Computed values

Si dangling bond (three O back bonds) near the interface of SiO2 with the polar faces of 4H-SiC, 4.6 Å into the amorphous SiO2 from interface 1, the Si face, (0001), of 4H-SiC against SiO2, total charge 0, reaction: Si• + H2S → Si-SH + H
functional: HSE06 hybrid DFT
remark: one path at one site in one model; an end point may not be fully relaxed; the path dips below its start; not checked against measurements
energy of the initial state with respect to the neutral dangling bond plus free H2S: 0.29 eV